Formula; Space group; Functional; V/N [Å3/atom]
In₂Pt₅Ba; I4/mmm; DFT-r2SCAN; 19.0